## Sn2OF5 in C2/m, at 300 K
r²SCAN results
intragranular κ_lat along the a axis (grain size 100 nm): 1.3 W m⁻¹ K⁻¹
b-axis lattice thermal conductivity of a single 100 nm grain: 1.4 W m⁻¹ K⁻¹
intragranular κ_lat along the c axis (grain size 100 nm): 1.0 W m⁻¹ K⁻¹

## half-Heusler HfIrSb in F-43m
r²SCAN results
one-dimensional rms displacement of Hf atoms at 0 K: 0.028 Å
one-dimensional rms displacement of Ir atoms at 0 K: 0.027 Å
one-dimensional rms displacement of Sb atoms at 0 K: 0.031 Å